Computed values

A 2D sheet of GeBiSbTe4 (space group No. 160) (layer number N = 1) was studied in r2SCAN+rVV10, where its formation energy from the elements equals -0.1 eV/atom.
Within HSE06@PBE, the (100) face of Al2B3N5 (space group No. 5) (6.3 Å thick film) is found to have a theoretical band gap of 4.7 eV.
Within PBEsol, Cs2IBr (space group I4/mmm) (under -0.8% of biaxial strain in the (001) plane) is found to have an a-axis lattice constant of 6.165 Å and a c lattice constant of 8.830 Å.
Within r²SCAN, a 2D sheet of tin copper oxide (SnCuO2) (space group No. 99) (3 layers thick) (remark: doubtful) is found to have a DOS at the Fermi level of 0.241 states/eV per atom.